First-principles data

| compound | case | theory | remark | ΔEB(Ta 4f7/2) relative to the substrate line [eV] |
|---|---|---|---|---|
| TaN(100) (cubic, clean, distorted) | surface Ta atom (bonded to 5 N, and to C of the adsorbate; 0.6 Å below the adsorbate-free surface's top heavy atom) beside intact adsorbed pyridine, surface coverage 0.65 nm⁻² | RPBE ΔSCF on r2SCAN+rVV10 geometries | its lab check passed, but had no case like this; the thin slab distorts; the surface is metastable, as it has a lower form; the slab is probably too thin, so it may be 0.4 eV off | -0.19 |